Calculations on the monoclinic Y2MoO6(100)/tetragonal Cu2ZnGeSe4(001) interface with r2SCAN+rVV10 yield a work of separation W_sep of 0.530 J m⁻², a minimum interfacial distance of 2.00 Å and an interfacial dipole energy of -0.364 eV.